Formula  Symmetry  Case  Functional  Result
CaBiO₃  P2₁/c  -  HSE06+SOC  σ/τ (undoped, best-conducting axis, 900 K) 0.0019 ×10¹⁸ per Ω m s; undoped conductivity-to-relaxation-time ratio in the second most conductive principal direction at 900 K 0.0016 ×10¹⁸ per Ω m s; electrical conductivity divided by relaxation time (undoped, third-best conducting axis, 900 K) 0.00052 ×10¹⁸ per Ω m s
MgMnS2  R3m  -  r²SCAN and HSE06  ν of the strongest IR band 346 cm⁻¹; intensity of the strongest infrared line 472 km/mol; total integrated IR intensity 1303 km/mol; highest LO frequency of the IR-active modes 405 cm⁻¹
gadolinium oxytelluride  I4/mmm  at 300 K  r²SCAN  single-grain lattice thermal conductivity κ_l (a axis, 100 nm grain) 5.5 W m⁻¹ K⁻¹; intragranular κ_lat along the b axis (grain size 100 nm) 5.5 W m⁻¹ K⁻¹; c-axis κ_ph within one 100 nm crystallite 1.2 W m⁻¹ K⁻¹
K₂Co(H₂P₂O₇)₂·2H₂O  P-1  at 300 K  r²SCAN+U  phonon frequency below which 50% of the heat is carried 43 cm⁻¹; phonon frequency below which 90% of the heat is carried 219 cm⁻¹